DFT results

| Compound | Symmetry | Case | Theory | Remark | Result |
|---|---|---|---|---|---|
| As1 Li1 Rb2 | Cmcm | Mn replacing Li (MnLi), 1 in 8 | DFT-PBEsol | - | energy of substitution 1.50 eV |
| chalcopyrite ZnGeAs2 | I-42d | Ni substituting for Zn, 1 in 8 | DFT-r2SCAN | - | a-axis lattice constant 5.640 Å; unit-cell parameter c 11.20 Å; avg. dopant–NN distance (4 neighbors) 2.293 Å; per-atom volume change ΔV/V0 -1.166 % |
| OII-hafnium oxide | - | Si replacing Hf (SiHf), 1 in 16 | DFT-r2SCAN | doubtful | energy of substitution 4.00 eV |
| La3RuSn | P21/m | - | MACE-MPA-0 (machine-learned potential) | - | lowest zone-centre optic mode frequency (negative when imaginary) 37.50 cm-1 |
| MgAl2O4 | Cmcm | Ni substituting for Al, 1 in 20 | DFT-HSE06 | - | a-axis lattice constant 2.778 Å; lattice constant b 9.171 Å; unit-cell parameter c 9.344 Å; avg. dopant–NN distance (6 neighbors) 1.951 Å; per-atom volume change ΔV/V0 0.180 % |
| Ca3 In1 Ni8 | R3m | neutral Ni vacancy defect (VNi) (site 3 of 4), 36-atom cell | DFT-r2SCAN | - | near-Fermi-level density of states (DOS, window half-width ≈ 0.4 eV) 0.822 states/eV per atom |
| La1 P1 S1 Zn1 | R-3m | - | DFT-PBEsol | - | ΔEf -1.19 eV atom⁻¹ |
| CdZn4Te5 | I-4 | - | PET-OMat-S (machine-learned potential) | - | atomic volume 30.8 Å³/atom |